DFT results

[DFT (r2SCAN)] SiO2 (silicon dioxide) (space group P42/mnm), rutile-type structure, in tension along [110], other stresses relaxed (remark: past the first instability in r2SCAN): Si-O bond length (most elongated bond of this type) under a tensile strain of 5% = 1.933 Å, Si-O bond length (most elongated bond of this type) under a tensile strain of 7.5% = 2.000 Å, Si-O bond length (most elongated bond of this type) under a tensile strain of 10% = 2.071 Å, Si-O bond length (most elongated bond of this type) under a tensile strain of 12.5% = 2.145 Å, Si-O bond length (most elongated bond of this type) under a tensile strain of 15% = 2.220 Å, Si-O bond length (most elongated bond of this type) under a tensile strain of 17.5% = 2.298 Å